We ran r2SCAN ΔSCF on r2SCAN+rVV10 geometries on an O atom (bonded to 2 H, and to Hf of the surface; donating an H bond to O) of intact adsorbed H2O on OH-terminated amorphous HfO₂ (6.7 OH nm⁻²) (0.84 nm⁻² coverage) (remark: not checked against measurements; one small patch, and a learned potential made the glass) and found that its XPS chemical shift of O 1s vs. O bonded to 2 H in H₂O(g) is -2.04 eV, its initial-state term of ΔEB(O 1s) relative to O attached to 2 H in H₂O gas is 0.36 eV and its electronic relaxation part of the oxygen 1s XPS shift, referenced to O attached to 2 H in H₂O vapour is -2.40 eV.
We ran r2SCAN-D4//ωB97X-D3(BJ) on the entrance-channel complex of the gas-phase WCl₆ + AlH₃ → WHCl₅ + AlH₂Cl exchange reaction (S = 0) (remark: not checked against measurements) and found that its H_rel (298 K, separated reactants as zero) is -37.0 kJ/mol.
We ran PBE0-D3(BJ)//ωB97X-D3(BJ) on gaseous TiCl2(NH3) (name: amminedichlorotitanium) (remark: not checked against measurements) and found that its VIE is 7.13 eV, its IP_ad is 6.79 eV and its vertical electron affinity is 0.39 eV.
We ran ωB97M-V//ωB97X-D3(BJ) on Cl atom loss from gaseous ZrHCl to form ZrH (remark: not checked against measurements; a ground state's spin is unsure) and found that its bond strength (BDE, 0 K) is 5.27 eV.
We ran HSE06 on r2SCAN+rVV10 geometries on P42/nmc tetragonal ZrO₂, Gd on 6.25% of cation sites, compensating O vacancies on 1.56% of O sites (+1% biaxial strain relative to the polar phase's (001) plane, lowest-energy orientation for this phase, one Zr₃₀Gd₂O₆₃ SQS cell) (remark: not checked against measurements; 4f levels left out) and found that its HOMO energy relative to the polar Pca2_1 film, anion-aligned is -0.10 eV and its conduction band minimum relative to that of the polar Pca21 film (aligned at the anions) is 0.45 eV.
We ran a collision-limit estimate on r2SCAN-D4//PBE0-D3(BJ) on the gas-phase reaction GaMe2(NCO) → GaMe2 + NCO (remark: not checked against measurements) and found that its log₁₀ of the upper-bound high-pressure-limit rate coefficient in s⁻¹ at 200 °C is -30.5, its log₁₀ of the upper-bound high-pressure-limit rate coefficient in s⁻¹ at 300 °C is -21.9 and its log₁₀ of the upper-bound high-pressure-limit rate coefficient in s⁻¹ at 400 °C is -15.9.
When an In atom (neighbours O at 2.04, 2.08, 2.09, 2.21 and 2.35 Å; nearest metal In at 3.12 Å; 2.43 Å from the defect) at an O vacancy (charge +2; the missing O was bonded to 2 In and 2 Zn; nearest metals Zn at 2.4 Å, In at 2.4 Å, In at 2.4 Å, Zn at 2.9 Å and Zn at 3.4 Å) in amorphous mixed oxide of indium, gallium and zinc in the atomic proportions 1:1:4 is calculated with HSE06 ΔSCF on r2SCAN geometries (remark: not checked against measurements; a learned potential made the glass; without the cell's charged background, about 0.2 eV higher per unit of positive charge), the In 3d core-level binding energy shift relative to the In average in the defect-free film is 0.27 eV.
When the reaction Si3H8(g) → Si2H5* + SiH3* (dissociative adsorption) at the two atoms of one dimer (bare Ge and bare Ge) on otherwise H-covered Ge(001)-2×1 (2.56 nm² cell) is calculated with rev-vdW-DF2//r2SCAN+rVV10 (remark: not checked against measurements; one fragment hasn't reached its own site; other bonds change too), the reaction energy with the separated reactants as the zero of energy, to the product is -0.33 eV.
When an isolated pair of neutral Ne and Ru atoms (lowest electronic state found, classical scattering by the repulsive part of the potential, by centre-of-mass energy) is calculated with scalar-relativistic Hartree-Fock (remark: not checked against measurements), the σMT(E = 100 eV) is 3.18 Å², the σMT(E = 300 eV) is 1.81 Å², the σMT(E = 1000 eV) is 0.914 Å² and the σMT(E = 3000 eV) is 0.430 Å².
When the elementary step CH₃C(C)CH* + * → CH₃CC* + CH* on Mo(110) is calculated with optB88-vdW//rev-vdW-DF2 (remark: the same calculation in rev-vdW-DF2 missed its lab check), the intrinsic activation energy of the surface step, from the adsorbed reactant is 0.50 eV.
We ran scalar-relativistic r2SCAN on a two-atom system of uncharged Al and Rh in free space (lowest-energy spin-unrestricted solution found) and found that its ⟨S²⟩ value at R = 0.5 Å is 2.01, its ⟨S²⟩ value at R = 0.6 Å is 2.01, its ⟨S²⟩ value at R = 0.7 Å is 2.01, its ⟨S²⟩ value at R = 0.8 Å is 2.01, its ⟨S²⟩ value at R = 0.9 Å is 2.01 and its ⟨S²⟩ value at R = 1 Å is 2.01.
When the reaction SiF3* → SiF2* + F* on Ir(111) is calculated with rev-vdW-DF2 (remark: this method missed its lab check), the intrinsic activation energy of the surface step, from the adsorbed reactant is 1.54 eV.
We ran optB88-vdW//rev-vdW-DF2 on the loss of one H atom from adsorbed COOH to the Cu(111) surface, leaving CO₂* and H* (remark: not checked against measurements) and found that its reaction energy E_rxn, non-interacting separate adsorbates is -0.52 eV.
When the gas-phase dissociative electron attachment e⁻ + GaMe2(NEt2) → GaMe(NEt2)⁻ + CH3 is calculated with PBE0-D3(BJ)//ωB97X-D3(BJ) (remark: not checked against measurements), the thermochemical threshold at 0 K is 1.99 eV.
We ran HSE06 ΔSCF on r2SCAN+rVV10 geometries on a clean monoclinic ZrO₂(001) slab (remark: its lab check passed, but had no case like this; the surface is metastable, as it has a lower form; its calibration, in a metal, may not carry over) and found that its Zr 3d5/2 binding energy (interior line, about 5 Å deep, referenced to the vacuum level, calibrated to one measured line) is 187.28 eV.
We ran r²SCAN on wurtzite GaN with Gd on 8.33% of the cation sites (stress-free, one quasi-random Ga44Gd4N48 cell) (remark: not checked against measurements) and found that its piezoelectric coupling coefficient kt^2 is 2.7 %.
We ran ωB97M-V/SMD//B3LYP-D4 on the transition state in the aqueous cleavage of the Al-O bond of [Al(OH)3-OSi(OH)3]⁻ (a cluster model of a silicate of Al) by acid hydrolysis with H3O⁺ (3 further explicit waters, etchant at 1 mol/L, hydrolysis; at this point: Al-O breaks) and found that its Wiberg bond index of the Al–O bond to the leaving group is 0.10, its IAO charge on the central Al atom is 1.53 e and its IAO partial charge of the leaving oxygen atom is -0.88 e.
When a two-atom system of uncharged Xe and Re in free space (lowest electronic state found, head-on collision, vs. center-of-mass energy) is calculated with scalar-relativistic PBE0 (remark: not checked against measurements), the turning-point distance for a collision energy of 300 eV is 1.020 Å, the turning-point distance for a collision energy of 1000 eV is 0.760 Å and the turning-point distance for a collision energy of 3000 eV is 0.559 Å.
We ran TASK on r2SCAN geometries on Ge (Fd-3m) with Sn on 0.781% of the Ge sites (3.4×10²⁰ cm⁻³) (periodic array of neutral dopants, at the undoped r2SCAN lattice, no spin-orbit coupling, conduction band edge taken at L) (remark: the same calculation in HSE06 missed its lab check; other states lie between the host-like edges; the band edge that is followed isn't the host's outermost in this method) and found that its calculated Eg(doped) − Eg(undoped), taken between host-like band edges is -0.005 eV.
When the gas-phase reaction Rh(allyl)(chd) → Rh(chd) + allyl (chd: 1,3-cyclohexadiene) is calculated with a collision-limit estimate on ωB97M(2)//PBE0-D3(BJ) (remark: not checked against measurements; a structure keeps a stray imaginary mode), the log₁₀ of the upper-bound high-pressure-limit rate coefficient in s⁻¹ at 200 °C is -21.1, the log₁₀ of the upper-bound high-pressure-limit rate coefficient in s⁻¹ at 300 °C is -13.8 and the log₁₀ of the upper-bound high-pressure-limit rate coefficient in s⁻¹ at 400 °C is -8.8.
When the gas-phase ion-pair formation e⁻ + ReO2Me → ReO2⁻ + CH3⁺ + e⁻ is calculated with ωB97M-V//ωB97X-D3(BJ) (remark: not checked against measurements), the thermochemical threshold at 0 K is 10.60 eV.
When a single Ru adatom at an A step (with a square microfacet), with In in every third site of its edge, of Ru(0001) is calculated with GGA-PBEsol (remark: the adatom is metastable, as it's lower once it enters or rearranges the surface; the added element's arrangement is assumed), the adatom energy at the step bottom relative to the terrace is -1.215 eV.
We ran r2SCAN + Boltzmann transport with a constant mean free path on Ag₃Sb in Pmmn, No. 59 (r2SCAN-optimized geometry with lattice parameters a < c < b) (remark: not checked against measurements) and found that its orbital magnetoresistance with the field perpendicular to the current (three-axis average, field × mean free path = 100 T nm) is 3.9 %, its orbital magnetoresistance with the field perpendicular to the current (three-axis average, field × mean free path = 1000 T nm) is 100 %, its longitudinal orbital MR ratio [ρ(B) − ρ(0)]/ρ(0) at Bℓ = 100 T nm, three-axis mean is 1.6 % and its longitudinal orbital MR ratio [ρ(B) − ρ(0)]/ρ(0) at Bℓ = 1000 T nm, three-axis mean is 27 %.
We ran r²SCAN on a Ga atom (bonded to 4 O; 2.55 Å from the defect) at interstitial H (charge -1; as a hydroxyl; nearest metals Zn at 2.4 Å, Ga at 2.4 Å, Ga at 2.5 Å, In at 2.7 Å and Zn at 2.7 Å) in melt-quenched amorphous InGaZnO₄ (quench rate 270 K/ps) (remark: such values missed their lab check; a learned potential made the glass; the structure isn't a minimum in HSE06; it may ionize in a larger cell; metals trap two of the electrons, and in HSE06 such forms are almost never as stable as charge +1) and found that its ⁷¹Ga NMR quadrupolar coupling parameter C_Q is 16.8 MHz and its electric-field-gradient (EFG) asymmetry η is 0.64.